DFT results

InGaAsBi (Pmm2) by PBE => shear modulus (Hill average) 19.41 GPa, Young's modulus (Hill average) 50.26 GPa
ordered Sn0.5Ge0.1Si0.4 (R3m) by PET-MAD-S 1.6 (machine-learned potential) => shear modulus (Hill average) 26.41 GPa, Young's modulus (Hill average) 68.29 GPa, elastic constant C11 88.32 GPa, elastic constant C12 34.44 GPa, elastic constant C13 34.60 GPa, elastic constant C33 114.1 GPa
Ru4HfTaSi4 (P4/mmm) by PET-OMat-S (machine-learned potential) => shear modulus (Hill average) 64.95 GPa, Young's modulus (Hill average) 176.3 GPa, elastic constant C11 290.9 GPa, elastic constant C12 157.7 GPa, elastic constant C13 159.2 GPa, elastic constant C33 318.1 GPa
Co (Im-3m) by MEAM (force field) (remark: doubtful: the cell is unstable against strain in DFT) => shear modulus (Hill average) 79.22 GPa, Young's modulus (Hill average) 209.6 GPa, Poisson's ratio (Hill average) 0.323, longitudinal speed of sound in a polycrystal 5.849 km/s, transverse speed of sound in a polycrystal 2.993 km/s, elastic Debye temperature 448.0 K [experiment: Co (P63/mmc): shear modulus 79.3 GPa, longitudinal speed of sound 5.88 km/s (293 K), transverse speed of sound 3000 m/s; Co (fcc + hcp): Poisson's ratio 0.32 (polycrystal, cast, mixed 33% fcc and 67% hcp); Co (phase not stated): Debye temperature 445 K (limit as T approaches 0 K); Co (α): Young's modulus 210 GPa (298 K)]